Calculated properties

Q: What does r2SCAN+rVV10 give for 4H-SiC(0001), with one H on each top Si atom, after replacing 9.2 H per nm² by F (periodic surface cell, 0.98 nm² in area) (remark: a rebuilt layer, which a real surface needn't reach; on the hexagonally stacked one of this polytype's two terraces; this method missed its lab check on level shifts)?
A: The modification-induced vacuum level shift, measured against the potential deep inside the slab is 1.61 eV.

Q: What does r2SCAN+rVV10//rev-vdW-DF2 give for decomposition of adsorbed CH2C(C)C(C)CHCHCC to adsorbed CH2C(C)C(C)CHCHC and adsorbed atomic carbon on the Ru(0001) surface (remark: the same calculation in rev-vdW-DF2 missed its lab check)?
A: The forward activation barrier from the adsorbed reactant is 0.99 eV.

Task: estimate the GGA-PBEsol result for vacancy-compensated Al-doped Pca2₁ Hf0.5Zr0.5O2, Al on 6.25% of cation sites and vacancies on 1.56% of O sites (ε_biax = +2%, (001) film, one Hf15Zr15Al2O63 SQS, monodomain, axes: 1 long, 3 along P (P = 0 in fluorite)) (remark: not checked against measurements).
Answer: second-order elastic constant C11 214 GPa, second-order elastic constant C22 339 GPa, second-order elastic constant C33 346 GPa, second-order elastic constant C23 113 GPa, second-order elastic constant C13 72 GPa and second-order elastic constant C12 64 GPa

Task: estimate the r2SCAN with a full core hole result for an O atom (neighbours In at 2.10 Å (which has 5 O), In at 2.22 Å (6 O), In at 2.24 Å (5 O), In at 2.39 Å (6 O)) in InGaZnO4 with an amorphous structure (quenched structure 2, no defects, broadening of 1 eV, energy axis shifted so the ZnO peak matches experiment) (remark: such values missed their lab check; a learned potential made the glass).
Answer: X-ray absorption onset E_onset at the O K edge (0.25 Mb criterion) 531.65 eV, O K-edge absorption centroid position in the 528–548 eV window 538.00 eV, location of the 1st of 4 maxima in the O K-edge absorption cross-section 533.2 eV, hν at the 2nd of 4 O K-edge absorption maxima 537.6 eV, energy of the 3rd of 4 peaks in the O K-edge XAS spectrum 539.7 eV and location of the 4th of 4 maxima in the O K-edge absorption cross-section 546.4 eV

Q: What does HSE give for the Co interstitial in monoclinic HfO2 in P21/c (charge +3, spin 1, about Ci symmetry, nucleus: O with 1 Co at 1.82 Å and 3 Hf at 2.18 to 2.24 Å, 1.82 Å from the atom with the most spin, mean of 2 alike)?
A: The isotropic part of the ¹⁷O hyperfine tensor is -3.61 MHz, the anisotropic ¹⁷O hyperfine coupling constant b (A∥ = a + 2b) is -4.98 MHz, the ¹⁷O quadrupolar coupling constant C_Q is -4.74 MHz, the quadrupolar asymmetry parameter η_Q is 0.06, the site spin magnetisation (Voronoi-cell integration) is 0.015 electrons and the net s-electron spin within the atom's projector augmented-wave sphere is 0.001 electrons.

Task: estimate the LDA on r2SCAN+rVV10 geometries result for a shorted capacitor of tetragonal (P4mm) BaTiO3 (001) between V(001) electrodes (16 cation planes thick, ending in TiO2 below and BaO above, bcc V strained to fit the film, abrupt single-domain model, polarized away from the top interface, reached by spontaneous reversal from the opposite polarity) (remark: not checked against measurements; the electrode is strained by up to 5.9%; carriers spilled into the film in r2SCAN+rVV10, so barriers and fields reflect a pinned band edge, not the interface).
Answer: E_z in the film (+z along the out-of-plane polarization) 1.4 MV/cm

Task: estimate the r2SCAN+rVV10 result for the band of the bend of CH bonded to two C and Hf (the 6th highest in wavenumber of 6 such; 3 modes per cell) at the reacting site after the step O-H* + O-Hf(C5H5)(NMe2)2* → (O)2Hf(C5H5)(NMe2)* + HNMe2 (earlier: HfCp(NMe2)3 binds at O-H and loses NMe2 as HNMe2) on amorphous SiO2 with 4.1 OH/nm² (computational cell 1.5 nm² in area) (remark: such values missed their lab check in r2SCAN+rVV10; one small patch, and a learned potential made the glass; the product may have lower forms).
Answer: intensity-weighted band centre (harmonic) 830 1/cm and harmonic frequency of the deuterated isotopologue (D replacing H) 641 1/cm

Q: What does r²SCAN give for wz-GaN:Sr,Ge with 8.33% Sr and 8.33% Ge as percentages of all cation sites (fully relaxed, single Ga40Sr4Ge4N48 SQS) (remark: not checked against measurements)?
A: The piezoelectric coupling coefficient k_t^2 is 1.5 %.